Al3Sc intermetallic in No. 221, iridium atoms randomly occupying aluminum lattice sites, 2.9 per 100 lattice sites, or 4% of the Al sites; PBEsol; typical distance from Ir to the nearest Ir: 5.18 Å; typical distance from Ir to the nearest Sc: 2.90 Å; typical distance from Ir to the nearest Al: 2.72 Å; typical distance from Sc to the nearest Sc: 4.03 Å; typical distance from Sc to the nearest Al: 2.86 Å; typical distance from Al to the nearest Al: 2.85 Å
Cu in No. 225, iridium atoms randomly occupying copper lattice sites, 12.0 per 100 lattice sites; PBEsol; typical distance from Ir to the nearest Ir: 2.59 Å; typical distance from Ir to the nearest Cu: 2.54 Å; typical distance from Cu to the nearest Cu: 2.51 Å